DFT results

Formula & Space group & System & Functional & Result \\
\hline
CrB4 (chromium tetraboride) & Immm & +1.6% biaxial strain in the (001) plane & PBEsol+DMFT & largest lasting moment of a d shell in the paramagnet 0.044 μB; largest instantaneous moment of a d shell 1.792 μB; mass enhancement of the quasiparticles 1.113 \\
Zn3CoN & P4/mmm & +1% uniaxial strain along [001] & PBEsol+DMFT & largest lasting moment of a d shell in the paramagnet 0.440 μB; largest instantaneous moment of a d shell 1.453 μB; mass enhancement of the quasiparticles 1.659 \\
Nb6RhNi & Pm-3 & - & PBEsol+DMFT & largest lasting moment of a d shell in the paramagnet 0.120 μB; largest instantaneous moment of a d shell 1.739 μB; mass enhancement of the quasiparticles 1.210 \\
Zr6MnIn2 & P-62m & - & PBEsol+DMFT & largest lasting moment of a d shell in the paramagnet 0.276 μB; largest instantaneous moment of a d shell 2.021 μB; mass enhancement of the quasiparticles 1.035 \\
LaNi2P2 & I4/mmm & +2% biaxial strain in the (001) plane, other dimensions held & PBEsol+DMFT & largest lasting moment of a d shell in the paramagnet 0.039 μB; largest instantaneous moment of a d shell 0.987 μB; mass enhancement of the quasiparticles 1.192 \\
CoTeI & Pmmn & at 2 GPa & PBEsol+DMFT & largest lasting moment of a d shell in the paramagnet 0.199 μB; largest instantaneous moment of a d shell 1.343 μB; mass enhancement of the quasiparticles 1.503 \\
NiO (nickel oxide) & R-3m & -1.5% uniaxial strain along [11-20] & PBEsol+DMFT & largest lasting moment of a d shell in the paramagnet 1.877 μB; largest instantaneous moment of a d shell 1.907 μB \\
Nb2B & R-3m & - & PBEsol+DMFT & largest lasting moment of a d shell in the paramagnet 0.164 μB; largest instantaneous moment of a d shell 1.768 μB; mass enhancement of the quasiparticles 1.122 \\
Co2AuSn2 & P3m1 & at 3 GPa & PBEsol+DMFT & largest lasting moment of a d shell in the paramagnet 0.418 μB; largest instantaneous moment of a d shell 1.445 μB; mass enhancement of the quasiparticles 1.609 \\
CrSi2 (chromium disilicide) & Fddd & +1% biaxial strain in the (001) plane & PBEsol+DMFT & largest lasting moment of a d shell in the paramagnet 0.010 μB; largest instantaneous moment of a d shell 1.823 μB \\
PrNiO3 & R-3c & - & PBEsol+DMFT & largest lasting moment of a d shell in the paramagnet 0.590 μB; largest instantaneous moment of a d shell 1.360 μB; mass enhancement of the quasiparticles 2.647 \\
CaFe2SiP & I4mm & - & PBEsol+DMFT & largest lasting moment of a d shell in the paramagnet 0.325 μB; largest instantaneous moment of a d shell 1.683 μB; mass enhancement of the quasiparticles 1.425 \\